Computed values

| Formula | Symmetry | System | Method | Remark | EA [eV] |
|---|---|---|---|---|---|
| TbCuS2 | P21/c | (001) surface, ending in half a plane of S over Cu, from the bulk band edges | DFT-r2SCAN | 4f levels left out | 3.93 |